With r2SCAN, we obtain for an O atom (neighbours Zn at 1.88 Å (which has 3 O), Zn at 1.98 Å (4 O), Zn at 2.07 Å (4 O), In at 2.17 Å (6 O); 3.48 Å from the defect) at an O vacancy with one H 4.3 Å away (charge -1; as H on metal; the missing O was bonded to 2 In and 2 Zn; the metals nearest to the vacant site are In at 1.7 Å, Zn at 1.9 Å, Zn at 2.0 Å, Zn at 2.6 Å and Zn at 3.3 Å) in amorphous In-Ga-Zn oxide (In:Ga:Zn = 1:1:2) (remark: such values missed their lab check; a learned potential made the glass; it may ionize in a larger cell; metals trap two of the electrons, and in HSE06 such forms are almost never as stable as charge +1; includes a lasting rearrangement of the glass) a ¹⁷O quadrupolar coupling constant C_Q of 1.94 MHz and an asymmetry parameter η of the electric field gradient tensor of 0.43.

Calculations on an O atom (bonded to 1 In and 2 Ga; 2.61 Å from the defect) at interstitial H (charge -1; as H on metal; nearest metals Ga at 1.6 Å, In at 2.1 Å, Ga at 3.0 Å, Ga at 3.0 Å and Ga at 3.3 Å) in amorphous In-Ga oxide (In:Ga = 1:5) with r2SCAN (remark: such values missed their lab check; a learned potential made the glass; usually not the lowest form at this charge) yield a ¹⁷O quadrupolar coupling constant C_Q of 4.04 MHz and an asymmetry parameter η of the electric field gradient tensor of 0.20.

With r2SCAN, we obtain for an O atom (bonded to 2 In and 2 Zn at 1.97 to 2.23 Å) in amorphous oxide with a metal composition of In:Ga:Zn = 2:1:3 (pristine structure from quench run 6) (remark: such values missed their lab check; a learned potential made the glass) a ¹⁷O quadrupolar coupling constant C_Q of -1.86 MHz and an asymmetry parameter η of the electric field gradient tensor of 0.28.

With HSE06 on r2SCAN geometries, we obtain for an O atom (of a hydroxyl; neighbours In at 2.17 Å (which has 6 O), In at 2.20 Å (6 O), In at 2.44 Å (6 O); H at 1.020 Å; 1.02 Å from the defect) at interstitial H (charge +1; as a hydroxyl; nearest metals In at 2.5 Å, In at 2.6 Å, In at 2.8 Å, Ga at 2.8 Å and In at 3.1 Å) in amorphous In-Ga oxide (In:Ga = 2:1) (remark: such values missed their lab check; a learned potential made the glass) a ¹⁷O quadrupolar coupling constant C_Q of -3.18 MHz and an asymmetry parameter η of the electric field gradient tensor of 0.44.

Calculations on an O atom (bonded to 1 Ga and 2 Zn; to 1 Ga and 3 Zn without the defect; 3.13 Å from the defect) at an O vacancy holding two H (charge 0; as two H on metals; the missing O was bonded to 2 Ga and 2 Zn; nearest metals Ga at 2.2 Å, Ga at 2.4 Å, Zn at 2.5 Å, Zn at 2.6 Å and Ga at 3.6 Å) in a-GaZnO (Ga:Zn = 2:1) with LAK on r2SCAN geometries (remark: such values missed their lab check; a learned potential made the glass) yield a ¹⁷O quadrupolar coupling constant C_Q of 3.92 MHz.

Calculations on an O atom (bonded to 1 Ga and 3 Zn; 2.99 Å from the defect) at an O vacancy (charge +2; the missing O was bonded to 1 Ga and 2 Zn; nearest metals Zn at 2.2 Å, Zn at 2.3 Å, Ga at 2.7 Å, Ga at 3.1 Å and Zn at 3.3 Å) in amorphous Ga-Zn oxide (Ga:Zn = 1:5) with r2SCAN (remark: such values missed their lab check; a learned potential made the glass; includes a lasting rearrangement of the glass; the sign means little, as η is near 1) yield a ¹⁷O quadrupolar coupling constant C_Q of 3.24 MHz and an asymmetry parameter η of the electric field gradient tensor of 0.92.

Calculations on an O atom (bonded to 1 In and 2 Ga; 3.90 Å from the defect) at an O vacancy (charge 0; the missing O was bonded to 2 In and 2 Ga; nearest metals In at 1.9 Å, Ga at 1.9 Å, Ga at 2.4 Å, In at 2.4 Å and In at 3.6 Å) in amorphous oxide with a metal composition of In:Ga:Zn = 2:3:1 with LAK on r2SCAN geometries (remark: such values missed their lab check; a learned potential made the glass) yield a ¹⁷O quadrupolar coupling constant C_Q of 5.35 MHz.

With r2SCAN, we obtain for an O atom (bonded to 3 Ga; 2.86 Å from the defect) at an O vacancy holding one H (charge -1; as H on metal; the missing O was bonded to 3 Ga; nearest metals Ga at 1.9 Å, Ga at 2.2 Å, Ga at 2.5 Å, Ga at 2.5 Å and Ga at 2.9 Å) in a-InGaO (In:Ga = 1:2) (remark: such values missed their lab check; a learned potential made the glass; metals trap two of the electrons, and in HSE06 such forms are almost never as stable as charge +1; includes a lasting rearrangement of the glass) a ¹⁷O quadrupolar coupling constant C_Q of 6.54 MHz and an asymmetry parameter η of the electric field gradient tensor of 0.14.

Calculations on an O atom (bonded to 3 In; 3.15 Å from the defect) at an O vacancy (charge +2; the missing O was bonded to 3 In; nearest metals In at 2.3 Å, In at 2.5 Å, In at 3.2 Å, In at 3.6 Å and In at 3.7 Å) in a-InZnO (In:Zn = 5:1) with LAK on r2SCAN geometries (remark: such values missed their lab check; a learned potential made the glass; includes a lasting rearrangement of the glass) yield a ¹⁷O quadrupolar coupling constant C_Q of 4.72 MHz.

Calculations on an O atom (bonded to 1 In, 1 Ga and 2 Zn; to 1 In, 1 Ga and 1 Zn without the defect; 2.65 Å from the defect) at an O vacancy with one H 2.2 Å away (charge -1; as H on metal; the missing O was bonded to 1 In and 2 Ga; the metals nearest to the vacant site are Ga at 1.0 Å, Ga at 1.8 Å, In at 2.7 Å, In at 3.0 Å and Zn at 3.4 Å) in amorphous oxide with a metal composition of In:Ga:Zn = 2:1:1 with HSE06 on r2SCAN geometries (remark: such values missed their lab check; a learned potential made the glass; metals trap two of the electrons, and in HSE06 such forms are almost never as stable as charge +1) yield a ¹⁷O quadrupolar coupling constant C_Q of 2.75 MHz.

Calculations on an O atom (bonded to 2 In and 2 Ga; 3.71 Å from the defect) at an O vacancy (charge +2; the missing O was bonded to 2 In, 1 Ga and 1 Zn; nearest metals In at 2.4 Å, In at 2.5 Å, Ga at 2.6 Å, Zn at 2.9 Å and Zn at 3.0 Å) in amorphous oxide with a metal composition of In:Ga:Zn = 3:2:1 with r2SCAN (remark: such values missed their lab check; a learned potential made the glass; the sign means little, as η is near 1) yield a ¹⁷O quadrupolar coupling constant C_Q of 1.98 MHz and an asymmetry parameter η of the electric field gradient tensor of 1.

With r2SCAN, we obtain for an O atom (bonded to 1 In and 3 Zn; 3.85 Å from the defect) at an O vacancy holding one H (charge -1; as H on metal; the missing O was bonded to 2 In and 2 Zn; nearest metals In at 1.9 Å, Zn at 2.1 Å, Zn at 2.1 Å, In at 2.2 Å and Zn at 3.5 Å) in a-InZnO (In:Zn = 1:2) (remark: such values missed their lab check; a learned potential made the glass; it may ionize in a larger cell; metals trap two of the electrons, and in HSE06 such forms are almost never as stable as charge +1) a ¹⁷O quadrupolar coupling constant C_Q of -0.88 MHz and an asymmetry parameter η of the electric field gradient tensor of 0.57.

Calculations on an O atom (bonded to 3 Ga; 2.74 Å from the defect) at an O vacancy holding two H (charge 0; as two H on metals; the missing O was bonded to 3 Ga; nearest metals Ga at 1.8 Å, Ga at 2.1 Å, Ga at 2.2 Å, Ga at 3.1 Å and Zn at 3.4 Å) in a-GaZnO (Ga:Zn = 5:1) with LAK on r2SCAN geometries (remark: such values missed their lab check; a learned potential made the glass) yield a ¹⁷O quadrupolar coupling constant C_Q of 4.64 MHz.

With HSE06 on r2SCAN geometries, we obtain for an O atom (bonded to 1 In, 1 Ga and 1 Zn; 2.91 Å from the defect) at an O vacancy holding one H (charge -1; as H on metal; the missing O was bonded to 1 In, 1 Ga and 1 Zn; nearest metals Zn at 1.7 Å, In at 2.0 Å, Ga at 2.6 Å, Ga at 3.4 Å and Ga at 3.6 Å) in amorphous InGaZnO₄ generated with a cooling rate of 3 K/ps (remark: such values missed their lab check; a learned potential made the glass; metals trap two of the electrons, and in HSE06 such forms are almost never as stable as charge +1) a ¹⁷O quadrupolar coupling constant C_Q of 5.49 MHz.

Calculations on an O atom (bonded to 4 Zn at 1.94 to 2.05 Å) in amorphous oxide with a metal composition of In:Ga:Zn = 1:3:6 (pristine structure from quench run 7) with HSE06 on r2SCAN geometries (remark: such values missed their lab check; a learned potential made the glass) yield a ¹⁷O quadrupolar coupling constant C_Q of -1.81 MHz.

With HSE06 on r2SCAN geometries, we obtain for an O atom (bonded to 3 In and 1 Ga; 3.36 Å from the defect) at an O vacancy holding one H (charge -1; as H on metal; the missing O was bonded to 2 In and 1 Ga; nearest metals Ga at 1.6 Å, In at 1.6 Å, In at 2.8 Å, Ga at 3.2 Å and Zn at 3.5 Å) in amorphous oxide with a metal composition of In:Ga:Zn = 2:1:2 (remark: such values missed their lab check; a learned potential made the glass; it may ionize in a larger cell; metals trap two of the electrons, and in HSE06 such forms are almost never as stable as charge +1) a ¹⁷O quadrupolar coupling constant C_Q of 3.28 MHz.

Calculations on an O atom (bonded to 2 In and 1 Ga; 3.96 Å from the defect) at an O vacancy with one H 2.9 Å away (charge -1; as H on metal; the missing O was bonded to 2 In, 1 Ga and 1 Zn; the metals nearest to the vacant site are In at 1.4 Å, Ga at 1.7 Å, In at 2.5 Å, Zn at 2.5 Å and In at 3.6 Å) in amorphous oxide with a metal composition of In:Ga:Zn = 3:1:1 with r2SCAN (remark: such values missed their lab check; a learned potential made the glass; metals trap two of the electrons, and in HSE06 such forms are almost never as stable as charge +1) yield a ¹⁷O quadrupolar coupling constant C_Q of 5.20 MHz and an asymmetry parameter η of the electric field gradient tensor of 0.66.

Calculations on an O atom (bonded to 2 Ga at 1.79 to 1.84 Å) in amorphous form of Ga₂O₃ (pristine structure from quench run 6) with r2SCAN (remark: such values missed their lab check; a learned potential made the glass) yield a ¹⁷O quadrupolar coupling constant C_Q of -5.94 MHz and an asymmetry parameter η of the electric field gradient tensor of 0.83.

With HSE06 on r2SCAN geometries, we obtain for an O atom (bonded to 4 Zn; 2.96 Å from the defect) at an O vacancy (charge 0; the missing O was bonded to 1 Ga and 3 Zn; nearest metals Zn at 1.6 Å, Zn at 1.7 Å, Ga at 1.8 Å, Zn at 2.3 Å and Zn at 3.5 Å) in a-GaZnO (Ga:Zn = 1:2) (remark: such values missed their lab check; a learned potential made the glass) a ¹⁷O quadrupolar coupling constant C_Q of -1.62 MHz.